Computed values

splitting of cyclo[CH2CH2CH2CHCH2CH2CHCH] into cycloocta-1,5-diene and atomic hydrogen on copper (111) (all species adsorbed), cod: 1,5-cyclooctadiene / rev-vdW-DF2 (remark: not checked against measurements) / surface reaction energy ΔE, each adsorbate in its own cell: -0.11 eV
surface reaction CH2OH_ads → CH2_ads + OH_ads at the Ni/Si-terminated (111) surface of NiSi / optB88-vdW//rev-vdW-DF2 (remark: not checked against measurements) / surface reaction energy ΔE, each adsorbate in its own cell: -1.65 eV
a-SiBCN (8 at.% H, Si28B24N54C8H10 supercell), reaction B-C + H2 → B-H + H-C of one molecule with one B-C bond, at one 1.55 Å bond picked as typical, with the attacked B bonded to 2 N and 1 C, and the leaving C to 2 B and 2 Si at angles of 99°, 111° and 118° to the bond / PBE0-D3(BJ) on r2SCAN+rVV10 geometries (remark: the same calculation in r2SCAN+rVV10 missed its lab check on reaction energies; the glass is a bond-switching model; this glass's gap and easiest reactions may be those of defects) / ΔE_rxn (vs. free molecule + empty glass, negative = favourable): 1.10 eV
MoOCl3* + B* -> MoOCl2* + BCl* on Mo (110) / r2SCAN+rVV10//rev-vdW-DF2 (remark: this method puts whole depositions too far uphill) / surface reaction energy ΔE, each adsorbate in its own cell: 0.57 eV
reaction Ru(acac)* → Ru* + acac* on Ru(10-11), acac: acetylacetonate / r2SCAN+rVV10//rev-vdW-DF2 (remark: this method puts whole depositions too far uphill; close to its periodic image, so may depend on the cell's size) / surface reaction energy ΔE, each adsorbate in its own cell: -0.31 eV
the reaction SiH2CH3* → CH3* + SiH2* on Si-terminated MnP-type RhSi(011) (axes b < a < c) / rev-vdW-DF2 (remark: not checked against measurements) / surface reaction energy ΔE, each adsorbate in its own cell: -0.09 eV
splitting of an adsorbed O2 molecule into 2 O adatoms on Ir(211) / optB88-vdW//rev-vdW-DF2 (remark: not checked against measurements) / surface reaction energy ΔE, each adsorbate in its own cell: -2.71 eV
reaction CHCHC* → CHC* + CH* on Si/Ti-terminated C54-TiSi2(131) (axes a < b < c) / RPBE//rev-vdW-DF2 (remark: not checked against measurements) / surface reaction energy ΔE, each adsorbate in its own cell: 0.31 eV
reaction Rh(chd)* → Rh* + chd* on Rh(211), chd: 1,3-cyclohexadiene / optB88-vdW//rev-vdW-DF2 (remark: this method puts whole depositions too far uphill) / surface reaction energy ΔE, each adsorbate in its own cell: -0.06 eV
Hf–CH3NCH2 bond cleavage in adsorbed Hf(CH3NCH2), giving Hf* + CH3NCH2*, on Hf/N-terminated HfN(100) / r2SCAN+rVV10//rev-vdW-DF2 (remark: this method puts whole depositions too far uphill; the program warned about an electronic state) / surface reaction energy ΔE, each adsorbate in its own cell: 1.04 eV
elementary step NH3* + I* → NH2* + HI* on N/Ti-terminated TiN(100) / RPBE//rev-vdW-DF2 (remark: not checked against measurements) / surface reaction energy ΔE, each adsorbate in its own cell: 1.97 eV
amorphous HfO2 with 6.7 OH/nm², reaction [C6H5N]H* + Hf(NMe2)4 → [C6H5N]Hf(NMe2)3* + HNMe2 (Hf(NMe2)4 = tetrakis(dimethylamido)hafnium) at a full inhibitor layer of aniline (bound by aniline + OH* → C6H6N* + H2O; 4.2 per nm²), 1.19 nm² cell / rev-vdW-DF2//r2SCAN+rVV10 (remark: not checked against measurements; one patch of a glass that a learned potential made) / reaction energy from the separated reactants to the separated products: 1.21 eV
amorphous SiO2 with 4.1 OH per nm², reaction APTES → C9H22NO3Si* + H* (by N-H scission, opening one of the surface's Si-O bonds; APTES = (3-aminopropyl)triethoxysilane), 1.45 nm² cell / rev-vdW-DF2//r2SCAN+rVV10 (remark: not checked against measurements; one patch of a glass that a learned potential made; the slab has a lower form) / adsorbed-product state energy with respect to the isolated reactants: -1.14 eV
the reaction Al(CH3CH(CH2)CH3)F2* → Al(CH3CH(CH2)CH3)F* + F* on Al/Ni-terminated NiAl(110) / rev-vdW-DF2 (remark: this method puts whole depositions too far uphill) / surface reaction energy ΔE, each adsorbate in its own cell: 0.75 eV
bare monoclinic ZrO2(-111), ligand transfer O* + CCl4 → O-CCl3* + Cl*, which hands Cl to a top Zr atom (originally bonded to 6 O), 1.33 nm² cell / r2SCAN+rVV10 (remark: not checked against measurements; the ligand ends on another atom) / reaction energy with the separated reactants as the zero of energy: -3.32 eV
surface reaction Al(CH3CH(CH2)CH3)2(ads) + CoCl2(ads) → Al(CH3CH(CH2)CH3)2Cl(ads) + CoCl(ads) on Al/Co-terminated CoAl(110) / rev-vdW-DF2 (remark: this method puts whole depositions too far uphill; the program warned about an electronic state) / surface reaction energy ΔE, each adsorbate in its own cell: -0.23 eV
decomposition SiOCH3* ⟶ CH3O* + Si* over Si-terminated TaSi2(10-12) / RPBE//rev-vdW-DF2 (remark: not checked against measurements) / surface reaction energy ΔE, each adsorbate in its own cell: 0.00 eV
amorphous Si3N4 with 4.3 NH2 and 4.3 NH per nm², reaction N-H* + Ru(EtCp)2 → N-Ru(EtCp)* + EtCpH (Ru(EtCp)2 = bis(ethylcyclopentadienyl)ruthenium) at a full inhibitor layer of butanoic acid (bound by nPrCOOH + NH2* → C4H7O2* + NH3; 4.3 per nm²), less one molecule per cell,, 1.16 nm² cell / HSE06-D3(BJ)//r2SCAN+rVV10 (remark: not checked against measurements; its edge-sharing tetrahedra may be unusually reactive; one patch of a glass that a learned potential made; the separated products may be too high; the slab has a lower form) / reaction energy from the separated reactants to the separated products: 2.45 eV
reaction Ir(cyclo[CCHCHCHCH])(C2H4)2* → Ir(C2H4)2* + cyclo[CCHCHCHCH]* on Si-terminated IrSi(011) (axes b < a < c) / RPBE//rev-vdW-DF2 (remark: this method puts whole depositions too far uphill) / surface reaction energy ΔE, each adsorbate in its own cell: -0.44 eV
amorphous InGaZnO4 with 6.9 OH/nm², reaction [C4H9S]* + Ru(tmm)(CO)3 → [C4H9S]Ru(tmm)(CO)2* + CO (Ru(tmm)(CO)3 = tricarbonyl(trimethylenemethane)ruthenium) at a full inhibitor layer of butanethiol (bound by BuSH + OH* → C4H9S* + H2O; 5.2 per nm²), less one molecule per cell,, 1.16 nm² cell / r2SCAN+rVV10 (remark: not checked against measurements; one patch of a glass that a learned potential made; the slab has a lower form) / adsorbed-product state energy with respect to the isolated reactants: 1.32 eV
the reaction SiF3CH3* → CH3* + SiF3* on Ni-terminated δ-Ni2Si(100) (axes b < a < c) / rev-vdW-DF2 (remark: not checked against measurements) / surface reaction energy ΔE, each adsorbate in its own cell: -0.20 eV
reaction AlH2(acac)* → AlH2* + acac* on Al-terminated θ-CuAl2(001), acac: acetylacetonate / rev-vdW-DF2 (remark: this method puts whole depositions too far uphill; the surface itself rearranges) / surface reaction energy ΔE, each adsorbate in its own cell: 0.22 eV
the reaction CoH(PF3)* → CoH* + PF3* on Si-terminated CoSi2(111) / optB88-vdW//rev-vdW-DF2 (remark: this method puts whole depositions too far uphill) / surface reaction energy ΔE, each adsorbate in its own cell: 0.53 eV
cleavage of hydrogen from surface-bound CH2CC, with CHCC and H both staying adsorbed, on RuAl(100) terminated by aluminum / optB88-vdW//rev-vdW-DF2 (remark: not checked against measurements) / surface reaction energy ΔE, each adsorbate in its own cell: 0.26 eV
MoO(NH)(OH)Cl2* → Mo(NH)(OH)Cl2* + O* on the Mo/N-terminated β-Mo2N(001) surface / rev-vdW-DF2 (remark: this method puts whole depositions too far uphill; the program warned about an electronic state) / surface reaction energy ΔE, each adsorbate in its own cell: -0.18 eV
otherwise H-covered Si(001)-2×1, strained by +3.0% in its plane, reaction Cl* + H* → HCl(g) (recombinative desorption; both atoms leave one Si atom) with both atoms from the first of two neighbouring top atoms that aren't dimerised (SiH-Cl and SiH-H), 2.51 nm² cell / ωB97M-V//r2SCAN+rVV10 (remark: not checked against measurements) / reaction energy ΔE_r to the isolated products: 2.67 eV / ΔE_rxn (adsorbed products, before desorption): 2.45 eV / desorption energy of the gas-phase product: 0.22 eV
cleavage of chlorine from surface-bound SiClN(CH3)2, with SiN(CH3)2 and Cl both staying adsorbed, on NbSi2(10-12) terminated by silicon / RPBE//rev-vdW-DF2 (remark: not checked against measurements) / surface reaction energy ΔE, each adsorbate in its own cell: -0.60 eV
Si0.75Ge0.25(001)-2×1 with H surface coverage, in-plane lattice constant fixed to that of Si (ε = −1.0%), reaction SiH2(g) + H* → SiH3* (insertion in a surface bond) at a surface Si atom, 2.36 nm² cell / r2SCAN+rVV10 (remark: not checked against measurements; a structure isn't fully relaxed; one random arrangement of the alloy) / reaction energy with the separated reactants as the zero of energy, to the product: -2.98 eV
reaction cyclo[CH2CH2CH2CH2CH2]* → cyclo[CH2CH2CH2CH2CH]* + H* on N-terminated ε-TaN(10-11) / optB88-vdW//rev-vdW-DF2 (remark: not checked against measurements) / surface reaction energy ΔE, each adsorbate in its own cell: -1.00 eV
conversion of adsorbed TiI4 and adsorbed AlCl2 into adsorbed AlCl2I and adsorbed TiI3 on Al-terminated Al3Ti(110) / optB88-vdW//rev-vdW-DF2 (remark: this method puts whole depositions too far uphill) / surface reaction energy ΔE, each adsorbate in its own cell: -0.16 eV
hydroxylated anatase TiO2(001), with 4.7 terminal OH per nm², reaction O-H* + Hf(NMe2)4 → O-Hf(NMe2)3* + HNMe2 (first ligand exchange), 1.28 nm² cell / r2SCAN+rVV10 (remark: not checked against measurements; charge probably enters the slab's conduction band, so it's sensitive to the k-mesh and method) / energy of the separated products relative to the separated reactants, at the best site found: -1.86 eV
bare tetragonal SrTiO3(001), TiO2-ended, etch step *OH + *OH → *O + H2O(g) (H2O forming from OH and a neighbouring OH; once the site has reacted with 2 HBr), 1.21 nm² cell / HSE06-D3(BJ)//r2SCAN+rVV10 (remark: not checked against measurements; the initial surface may have a lower form) / overall reaction energy to the desorbed products: 2.06 eV / surface reaction energy before product desorption: 0.82 eV